## amorphous In-Ga-Zn oxide (In:Ga:Zn = 1:4:1), O vacancy holding one H (charge 0; as H on metal; the missing O was bonded to 1 In and 2 Ga; nearest metals Ga at 1.7 Å, Ga at 1.9 Å, In at 2.4 Å, Ga at 3.4 Å and Zn at 3.5 Å)
HSE06 hybrid DFT results
remark: not checked against measurements; a learned potential made the glass; it may ionize in a larger cell
energy of charge state q minus the mean energy of states q−1 and q+1 (q is never stable when positive): 1.15 eV